Pd-Au compound Pd7Au (Fm-3m, no. 225) / r2SCAN / stiffness matrix element C11: 220 GPa / stiffness matrix element C12: 159 GPa / stiffness matrix element C44: 77.8 GPa
C12H16N2O12 (P-1, no. 2) / r2SCAN+rVV10 / stiffness matrix element C24: -6.5 GPa / stiffness matrix element C25: 3.3 GPa / stiffness matrix element C26: 4.0 GPa / stiffness matrix element C34: 9.1 GPa / stiffness matrix element C35: 19.7 GPa / stiffness matrix element C36: 5.9 GPa
Cu2Cr3GeS8 (R-3m) / r2SCAN / stiffness matrix element C11: 149 GPa / stiffness matrix element C12: 67.6 GPa / stiffness matrix element C13: 65.9 GPa / stiffness matrix element C33: 167 GPa / stiffness matrix element C44: 42.1 GPa / stiffness matrix element C14: 4.2 GPa
Sm-Pt-Ga compound SmPtGa (Pnma, no. 62) / r2SCAN / stiffness matrix element C44: 52.1 GPa / stiffness matrix element C55: 15.4 GPa / stiffness matrix element C66: 26.6 GPa
RhPt3B2 (rhodium platinum boride) (Pm, no. 6) / r2SCAN / stiffness matrix element C11: 283 GPa / stiffness matrix element C12: 212 GPa / stiffness matrix element C13: 257 GPa / stiffness matrix element C22: 323 GPa / stiffness matrix element C23: 189 GPa / stiffness matrix element C33: 305 GPa
C9H13ClN2O2 (P-1) / r2SCAN+rVV10 / stiffness matrix element C44: 9.2 GPa / stiffness matrix element C55: 1.1 GPa / stiffness matrix element C66: 3.1 GPa / stiffness matrix element C14: -0.6 GPa / stiffness matrix element C15: -0.7 GPa / stiffness matrix element C16: 0.4 GPa
La4Sb3Te (I4/mmm) / r2SCAN+rVV10 / stiffness matrix element C11: 147 GPa / stiffness matrix element C12: 15.0 GPa / stiffness matrix element C13: 15.1 GPa / stiffness matrix element C33: 147 GPa / stiffness matrix element C44: 20.5 GPa / stiffness matrix element C66: 20.7 GPa
Ba2(ClO2)4·7H2O (C2/c) / r2SCAN+rVV10 / stiffness matrix element C46: 0.4 GPa
CdTiO3 (cadmium titanium oxide) (Pnma, no. 62) / r2SCAN / stiffness matrix element C44: 92.5 GPa / stiffness matrix element C55: 104 GPa / stiffness matrix element C66: 97.0 GPa
Cr-Zn compound CrZn5 (Cmmm, no. 65) / r2SCAN / stiffness matrix element C44: 50.6 GPa / stiffness matrix element C55: 53.8 GPa / stiffness matrix element C66: 57.9 GPa
Nb-Mo compound NbMo6 (R-3m, no. 166) / r2SCAN / stiffness matrix element C11: 405 GPa / stiffness matrix element C12: 174 GPa / stiffness matrix element C13: 195 GPa / stiffness matrix element C33: 384 GPa / stiffness matrix element C44: 138 GPa / stiffness matrix element C14: -30.6 GPa
MgAu3Zn2 (P4/mmm) / r2SCAN / stiffness matrix element C11: 130 GPa / stiffness matrix element C12: 113 GPa / stiffness matrix element C13: 108 GPa / stiffness matrix element C33: 135 GPa / stiffness matrix element C44: 53.7 GPa / stiffness matrix element C66: 56.5 GPa